Computed values

We ran r2SCAN+U on PaCr2Li2O7 (Cm, #8) and found that its per-atom electron population of the occupied Cr(3d) states is 4.0, its occupied Cr 3d band centre relative to the VBM is -3.27 eV, its per-atom electron population of the occupied Pa(6d) states is 1.6, its occupied Pa 6d band centre relative to the VBM is -4.45 eV, its per-atom electron population of the occupied Pa(5f) states is 1.5 and its occupied Pa 5f band centre relative to the VBM is -3.01 eV.

When BiInTi4 (Cmmm, #65) is calculated with r2SCAN, the volume scaling exponent of the magnetic moment is 4.08 and the bulk modulus under hydrostatic loading is 99.0 GPa.

We ran r2SCAN on Zn3PtIr2Zr3 (P-62m, #189) and found that its per-atom electron population of the occupied Zn(3d) states is 9.9 and its occupied Zn 3d band center relative to the Fermi level is -7.28 eV.

When Au2Pd6B (Fm-3m, #225) is calculated with r2SCAN, the per-atom electron population of the occupied Pd(4d) states is 9.3, the occupied Pd 4d band center relative to the Fermi level is -2.61 eV, the per-atom electron population of the occupied Au(5d) states is 9.7, the occupied Au 5d band center relative to the Fermi level is -3.84 eV, the per-atom electron population of the occupied B(2p) states is 2.2 and the occupied B 2p band center relative to the Fermi level is -5.22 eV.